First-principles data

- defect chalcopyrite CdIn$_2$Te$_4$, at 300 kelvin: r2SCAN+rVV10 median free path (heat carriers) 54 nm, median speed (heat carriers) 1.4 km/s, median lifetime (heat carriers) 35 ps
- rhombohedral InSnSbSe (R3m), hole transport: HSE06 + spin-orbit coupling Seebeck coefficient at 300 K (doping 1e+18 per cm³) 28 μV/K, Seebeck coefficient at 300 K (doping 1e+19 per cm³) 31 μV/K, Seebeck coefficient at 300 K (doping 1e+20 per cm³) 37 μV/K, Seebeck coefficient at 300 K (doping 1e+21 per cm³) 23 μV/K
- Li2BaSi (Pmmn), electrons: r2SCAN + spin-orbit coupling (remark: The undoped crystal's own electrons and holes change the coefficient by 10 μV/K or more up to 10²⁰ per cm³ at 300 K, up to 10²⁰ at 600 K and up to 10²⁰ at 900 K, and the second set's often at heavier doping and lower temperature too. Those values, of which some even have their sign reversed, hang on the overlap, and on giving electrons and holes the same relaxation time. r2SCAN can close a real gap. HSE06 gives these bands no gap) highest power factor over relaxation time (300 K) 2.1 ×10¹⁰ W/(m K² s), highest power factor over relaxation time (600 K) 8.4 ×10¹⁰ W/(m K² s), highest power factor over relaxation time (900 K) 19 ×10¹⁰ W/(m K² s)
- monoclinic Cu$_4$FeGe$_2$S$_7$ (C2): r2SCAN and PBEsol+U strongest infrared line 385 cm-1, strongest infrared line's intensity 344 km/mol, total infrared intensity 2509 km/mol, highest polar longitudinal frequency 394 cm-1